Computed values

[r2SCAN+rVV10] substitutional CH on the Se site in a freestanding 2H-WSe2 monolayer: stable charge state at midgap Fermi level = -1 e